{"compound": "wurtzite ZnO", "space_group": "P63mc", "system": "Cu on Zn's site next to Si on Zn's site, charge +2, spin 1/2, about C1 symmetry", "method": "HSE06 hybrid DFT", "net spin on all the Cu atoms [electrons]": 0.77, "net spin on all the O atoms [electrons]": 0.22, "net spin on all the Si atoms [electrons]": 0.00, "net spin on all the Zn atoms [electrons]": 0.01}
{"compound": "HCO* on dmpd-precovered Ru(10-15) (1.2 dmpd/nm²)", "system": "1.69 nm² cell, dmpd: 2,4-dimethylpentadienyl", "method": "rev-vdW-DF2", "net Bader charge on the adsorbate [e]": -0.85, "work function change on adsorption [eV]": -0.02, "highest harmonic wavenumber of the adsorbate [cm-1]": 1926}
{"compound": "SnSSe stacked AbC AcB on a ZrS2 layer, its Se side down and S side up (Se-Sn-S)", "system": "stacking sequence read from the bottom up, capital letters denote anions, lattice-matched by strain", "method": "optB86b-vdW", "remark": "not checked against measurements", "valence band maximum relative to the vacuum above [eV]": -6.309, "conduction band minimum relative to the vacuum above [eV]": -5.639}
{"compound": "reaction MoCp(CO)2(NO)* → Mo(cyclo[CCHCHCHCH])(CO)2(NO)* + H* on Mo(321) precovered with 6.6 CO per nm²", "system": "lateral cell area: 1.67 nm²", "method": "harmonic transition-state theory on RPBE//rev-vdW-DF2", "remark": "may be too fast, as any rise to the separated fragments isn't counted", "log10 of the forward rate constant in s⁻¹ (200 °C)": -6.3, "log10 of the forward rate constant in s⁻¹ (300 °C)": -3.0, "log10 of the forward rate constant in s⁻¹ (400 °C)": -0.7, "log10 of the reaction probability per collision from the gas (300 °C, if the layer doesn't block it)": -11.5}
{"compound": "the reaction Rh(cod)(Cp)* → Rh(cod)* + (Cp)* on Rh(211) precovered with 7.9 NH per nm²", "system": "1.78 nm² cell, cod: 1,5-cyclooctadiene", "method": "rev-vdW-DF2", "Rh-C distance in the transition state (breaking bond) [Å]": 2.97, "magnitude of the transition state's imaginary frequency (rigid slab) [cm-1]": 95, "net Bader charge on the adsorbate in the transition state [e]": -0.21, "zero-point correction to the forward barrier [eV]": -0.06}
{"compound": "hydroxylated monoclinic ZrO2(001), with 7.5 bridging OH per nm²", "system": "reaction O-H* + ZnEt2 → O-ZnEt* + C2H6 (first ligand exchange), 1.07 nm² cell", "method": "r2SCAN+rVV10", "remark": "charges from the smooth valence density", "Bader charge of the reacting H atom at the transition state [e]": 0.44, "Bader charge of the reacting Zn atom at the transition state [e]": 1.00, "Bader charge of the reacting C atom at the transition state [e]": -0.32}
{"compound": "tantalum nitride", "space_group": "P-62m", "system": "P in an interstitial position (P_i), other low-energy position, P in place of a host N pushed off-site, P neighbors Ta ×5 and N ×3, P offset 0.19 Å from the nearest regular N lattice site", "method": "r2SCAN meta-GGA", "remark": "not checked against measurements; the small cell strains the interstitial, raising its energy", "relative energy (above r2SCAN's most stable site, which has P next to 5 N and 5 Ta, host N displaced off the lattice sites; without zero-point energy) [eV]": 0.14}
{"compound": "2H-WS2:Ti (P63/mmc, [Ti] = 7.7×10²⁰ cm⁻³, 4.17% of W sites)", "system": "ordered uncharged dopants in a bulk layered crystal, r2SCAN+rVV10-optimized lattice of the undoped material, spin-orbit effects ignored", "method": "HSE06 on r2SCAN+rVV10 geometries", "remark": "not checked against measurements", "shift on doping of the lowest level into which the conduction band edge splits [eV]": 0.008, "spectral weight of the lowest level into which the conduction band edge splits [%]": 29, "shift on doping of the second-lowest level into which the conduction band edge splits [eV]": 0.053, "spectral weight of the second-lowest level into which the conduction band edge splits [%]": 31, "shift on doping of the third-lowest level into which the conduction band edge splits [eV]": 0.109, "spectral weight of the third-lowest level into which the conduction band edge splits [%]": 37}